| Formula | Case | Theory | Remark | Result |
|---|---|---|---|---|
| rutile GeO₂ (P42/mnm) containing 1.5×10²¹ cm⁻³ substitutional Ta on Ge sites (4.17% site fraction) | non-SOC calculation, ordered array of neutral impurities, host at its undoped r2SCAN lattice constants | HSE06 on r²SCAN geometries | not checked against measurements | computed host bandgap before doping 3.720 eV |
| α-Ga₂O₃ (R-3c) doped with Hf on 6.25% of the Ga sites (2.6×10²¹ cm⁻³) | non-SOC calculation, ordered array of neutral impurities, host at its undoped r2SCAN lattice constants | TASK on r²SCAN geometries | not checked against measurements | computed host bandgap before doping 4.581 eV |
| 4H-SiC:Mg (P63mc, [Mg] = 3.0×10²¹ cm⁻³, 6.25% of C sites) | periodic array of neutral dopants, site beside 4 Si (quasi-cubic), at the undoped r2SCAN lattice, site symmetry 1, no spin-orbit coupling | HSE06 on r²SCAN geometries | not checked against measurements | computed host bandgap before doping 3.137 eV |
| AlN (space group P63mc) doped with 1.3×10²¹ cm⁻³ Pb (2.78% of the Al sublattice) | non-SOC calculation, ordered array of neutral impurities, host at its undoped r2SCAN lattice constants | LAK on r²SCAN geometries | not checked against measurements | computed host bandgap before doping 5.365 eV; computed lowest unoccupied minus highest occupied band energy in the doped supercell over the k-point set 0.769 eV |
| gallium-doped diamond (Fd-3m, 0.781% of C sites substituted, 1.4×10²¹ cm⁻³) | non-SOC calculation, ordered array of neutral impurities, host at its undoped r2SCAN lattice constants | LAK on r²SCAN geometries | not checked against measurements | computed host bandgap before doping 4.749 eV |
| tin-doped cubic SrTiO₃ (space group Pm-3m), 12.5% Ti-site substitution, 2.1×10²¹ cm⁻³ | non-SOC calculation, ordered array of neutral impurities, host at its undoped r2SCAN lattice constants | HSE06 on r²SCAN geometries | not checked against measurements | computed host bandgap before doping 3.307 eV |